Within r2SCAN+rVV10, KLaGeS<sub>4</sub> (space group P2<sub>1</sub>) is found to have a distance to the next valence band of 0.24 eV. Within r2SCAN+rVV10, Ba3In2P4 (space group C2/c) is found to have a distance to the next valence band of 0.20 eV. BiCuO<sub>2</sub> (space group P6<sub>3</sub>/mmc) was studied in r2SCAN meta-GGA, where its distance to the next valence band equals 0.50 eV. Within r2SCAN meta-GGA, Sr(BrO<sub>3</sub>)<sub>2</sub>·H<sub>2</sub>O (space group C2/c) is found to have a distance to the next valence band of 0.00 eV. Within r2SCAN meta-GGA, Cs<sub>2</sub>B<sub>12</sub>H<sub>12</sub> (space group Fm-3) is found to have a distance to the next valence band of 0.00 eV. Within r2SCAN+rVV10, C<sub>33</sub>H<sub>34</sub>BLiN<sub>2</sub>O<sub>6</sub> (space group P1) is found to have a distance to the next valence band of 0.04 eV. Within r2SCAN meta-GGA, MgWTe<sub>3</sub>O<sub>12</sub> (space group P2) is found to have a distance to the next valence band of 1.14 eV. Within r2SCAN meta-GGA, PtGaS (space group P2<sub>1</sub>) is found to have a distance to the next valence band of 0.45 eV. NaMgBO<sub>3</sub> (space group C2/c) was studied in r2SCAN meta-GGA, where its distance to the next valence band equals 0.00 eV. Within r2SCAN+rVV10, P<sub>4</sub>S<sub>3</sub>I<sub>2</sub> (space group P-1) is found to have a distance to the next valence band of 0.01 eV. RbPd<sub>2</sub>O<sub>3</sub> (space group R-3m) was studied in r2SCAN meta-GGA, where its distance to the next valence band equals 0.00 eV. Within r2SCAN+rVV10, C5H9NO4 (space group Ibam) is found to have a distance to the next valence band of 0.00 eV. Within r2SCAN+rVV10, C<sub>2</sub>H<sub>3</sub>O<sub>3</sub>PPb (space group R-3) is found to have a distance to the next valence band of 0.01 eV. CH7N3O4S (space group P21/c) was studied in r2SCAN+rVV10, where its distance to the next valence band equals 0.00 eV. Within r2SCAN+rVV10, C<sub>13</sub>H<sub>23</sub>BrO (space group P2<sub>1</sub>) is found to have a distance to the next valence band of 0.00 eV. Within r2SCAN meta-GGA, ZnInGaSeS<sub>3</sub> (space group P1) is found to have a distance to the next valence band of 0.01 eV. Ba<sub>2</sub>BrF<sub>3</sub> (space group P-3m1) was studied in r2SCAN meta-GGA, where its distance to the next valence band equals 0.00 eV. Within r2SCAN meta-GGA, CuSbS<sub>2</sub> (space group C2/c) is found to have a distance to the next valence band of 0.01 eV. PbLu<sub>2</sub>S<sub>4</sub> (space group Pnma) was studied in r2SCAN meta-GGA, where its distance to the next valence band equals 0.00 eV. Within r2SCAN+rVV10, ordered CsSrSb<sub>0.5</sub>P<sub>0.5</sub> (space group P4mm) is found to have a distance to the next valence band of 0.00 eV. CuInSeS (space group Cc) was studied in r2SCAN meta-GGA, where its distance to the next valence band equals 0.00 eV. Within r2SCAN+rVV10, Mg<sub>7</sub>SBr<sub>12</sub> (space group R-3) is found to have a distance to the next valence band of 0.00 eV. Within r2SCAN meta-GGA, G-type La<sub>2</sub>Si<sub>2</sub>O<sub>7</sub> is found to have a distance to the next valence band of 0.00 eV. Within r2SCAN+rVV10, TaHS<sub>2</sub> (space group R3m) is found to have a distance to the next valence band of 1.00 eV. Within r2SCAN meta-GGA, K2SmMoO4(PO4) (space group Ibca) is found to have a distance to the next valence band of 0.00 eV. Within r2SCAN meta-GGA, Zr<sub>7</sub>O<sub>11</sub>N<sub>2</sub> (space group P1) is found to have a distance to the next valence band of 0.07 eV. Within r2SCAN+rVV10, C<sub>8</sub>H<sub>12</sub>BrN<sub>3</sub>O<sub>3</sub>S (space group P2<sub>1</sub>) is found to have a distance to the next valence band of 0.00 eV. Within r2SCAN+rVV10, C<sub>10</sub>H<sub>16</sub>N<sub>2</sub>O<sub>4</sub> (space group P2<sub>1</sub>/c) is found to have a distance to the next valence band of 0.00 eV. NaAsS2 (space group P21/c) was studied in r2SCAN meta-GGA, where its distance to the next valence band equals 0.02 eV. Within r2SCAN+rVV10, SeO2 (space group Cc) is found to have a distance to the next valence band of 0.20 eV. Within r2SCAN meta-GGA, NaZnInF<sub>4</sub> (space group P2<sub>1</sub>/m) is found to have a distance to the next valence band of 0.66 eV. CsRbHgCl<sub>4</sub> (space group P2<sub>1</sub>/m) was studied in r2SCAN+rVV10, where its distance to the next valence band equals 0.02 eV.